{"formula": "elementary step HCOOH* + * → HCOO* + H* on Ir(100)", "xc": "harmonic transition-state theory on rev-vdW-DF2", "remark": "this method missed its lab check on barriers", "base-10 logarithm of the forward reaction rate constant in s⁻¹ at 200 °C": 10.6, "base-10 logarithm of the forward reaction rate constant in s⁻¹ at 300 °C": 11.0, "base-10 logarithm of the forward reaction rate constant in s⁻¹ at 400 °C": 11.3, "base-10 logarithm of the per-site reverse rate constant in s⁻¹ at 300 °C and unit coverages": 4.0, "log10 of the reaction probability per gas-surface collision at 300 °C": 0.0}
{"formula": "amorphous Ga-Zn oxide (Ga:Zn = 1:2)", "case": "Ga atom (with a share of the trapped electrons; neighbours O at 1.94, 1.94 and 2.02 Å; nearest metal Zn at 2.43 Å; 1.6 Å from the defect) at an O vacancy holding one H (charge -1; as H on metal; the missing O was bonded to 1 Ga and 2 Zn; nearest metals Zn at 1.5 Å, Ga at 1.6 Å, Zn at 1.9 Å, Ga at 3.2 Å and Zn at 3.2 Å)", "xc": "r2SCAN ΔSCF", "remark": "not checked against measurements; a learned potential made the glass; metals trap two of the electrons, and in HSE06 such forms are almost never as stable as charge +1; without the cell's charged background, about 0.2 eV higher per unit of positive charge", "Ga 2p core-level binding energy shift relative to the Ga average in the defect-free film [eV]": -0.62}
{"formula": "reaction TaHCp2* → TaCp2* + H* on N-terminated ε-TaN(10-11)", "xc": "harmonic transition-state theory on optB88-vdW//rev-vdW-DF2", "remark": "the same calculation in rev-vdW-DF2 missed its lab check on barriers", "base-10 logarithm of the per-site reverse rate constant in s⁻¹ at 300 °C and unit coverages": 6.7}
{"formula": "bare Rh(111) substrate", "case": "ordered monolayer of the alcohol C4H10O (R-OH → RO* + ½ H2, R = butyl), packing density 4.6 molecules/nm², 2 per supercell", "xc": "BEEF-vdW on rev-vdW-DF2 geometries", "remark": "this kind of calculation missed its lab check; such changes were mostly too negative", "work function shift ΔΦ on coating [eV]": -1.64}
{"formula": "the reaction TaF5* → TaF4* + F* on Si-terminated TaSi2(10-12) precovered with 13.8 H per nm²", "case": "1.53 nm² cell", "xc": "optB88-vdW//rev-vdW-DF2", "remark": "the same calculation in rev-vdW-DF2 missed its lab check on clean surfaces' barriers; the layer rearranges into a higher form than its reference, and a lower one may exist; it binds differently on the clean surface", "TS energy shift, covered minus clean surface, gas-referenced [eV]": 0.56}
{"formula": "amorphous In-Zn oxide (In:Zn = 1:2)", "case": "Zn atom (bonded to 4 O; 2.42 Å from the defect) at interstitial H (charge -1; as H on metal; nearest metals Zn at 1.6 Å, In at 2.2 Å, Zn at 2.4 Å, In at 3.1 Å and Zn at 3.1 Å)", "xc": "LAK on r2SCAN geometries", "remark": "such values missed their lab check; a learned potential made the glass; usually not the lowest form at this charge", "C_Q (e²qQ/h) of ⁶⁷Zn [MHz]": -18.2}
{"formula": "WC", "sg": "P-6m2", "case": "In on C's site", "xc": "RPBE on r2SCAN geometries", "remark": "not checked against measurements", "solution energy of In relative to bulk In and diamond [eV]": 10.83}
{"formula": "a-InGaZnO (In:Ga:Zn = 1:3:2)", "case": "Ga atom (bonded to 5 O; 3.73 Å from the defect) at an O vacancy holding one H (charge +1; as H on metal; the missing O was bonded to 2 Ga and 2 Zn; nearest metals Zn at 1.7 Å, Ga at 1.9 Å, Ga at 2.3 Å, Zn at 2.4 Å and Ga at 3.4 Å)", "xc": "DFT-r2SCAN", "remark": "such values missed their lab check; a learned potential made the glass", "C_Q (e²qQ/h) of ⁷¹Ga [MHz]": -19.5, "asymmetry parameter of the nuclear quadrupole interaction": 0.56}
{"formula": "gallium in place of an titanium atom in amorphous Ti38B25N37", "case": "averaged over the different sites", "xc": "RPBE on r2SCAN geometries", "remark": "not checked against measurements; a learned potential made the glass", "substitution energy with bulk Ga and bulk Ti as reference states [eV]": 3.24}
{"formula": "amorphous InGaO_x (In/Ga = 1/5)", "case": "O atom (neighbours Ga at 1.84 Å (which has 4 O), Ga at 1.86 Å (4 O), In at 2.15 Å (5 O)), pristine structure from quench run 6, 1 eV line broadening, absolute energy scale set by the measured peak of ZnO", "xc": "LAK with a full core hole on r2SCAN geometries", "remark": "such values missed their lab check; a learned potential made the glass", "rising-edge energy at 0.25 Mb in the O K-edge absorption spectrum [eV]": 532.71, "O K-edge XAS intensity-weighted average energy (IWAE, 528–548 eV) [eV]": 538.38, "X-ray absorption peak energy Ep (O K edge, 1st of 2 peaks) [eV]": 534.2, "E_peak (O K-edge XAS, 2nd of 2 peaks) [eV]": 536.0}
{"formula": "H-terminated Si(110) (apart from the reaction site)", "case": "band of the umbrella of GeH3 bonded to Si (2 modes per cell) at the reacting site after the step Ge2H6(g) → GeH3* + GeH3* (at two top atoms that face each other across a trough (bare Si and bare Si)), supercell cross-section 1.3 nm²", "xc": "DFT-PBEsol", "remark": "the product may have lower forms", "mean harmonic wavenumber weighted by IR intensity [cm^-1]": 730}
{"formula": "clean monoclinic ZrO2(-111) slab", "case": "Si atom (in C3H9Si; bonded to 3 C, and to O of the surface) of reacted SiMe3F (split into C3H9Si (on O) and F (on Zr)), adsorbate coverage of 0.75 per nm²", "xc": "HSE06 ΔSCF on r2SCAN+rVV10 geometries", "remark": "its lab check passed, but had no case like this; other products may be lower", "binding energy Eb of the silicon 2p3/2 level with respect to the vacuum level of the surface without adsorbates (calibrated to one measured line) [eV]": 105.99}